When Al3Ag2Ba in P6/mmm is calculated with DFT (r2SCAN), the bulk modulus is 68 GPa. We ran DFT (r2SCAN) on Au15Ag20Ti in Pmm2 and found that its bulk modulus is 123 GPa. When patronite vanadium tetrasulfide in C2/c is calculated with r²SCAN+rVV10, the bulk modulus is 22 GPa. We ran DFT (r2SCAN) on Co3Fe2Si in P-3m1 and found that its bulk modulus is 213 GPa.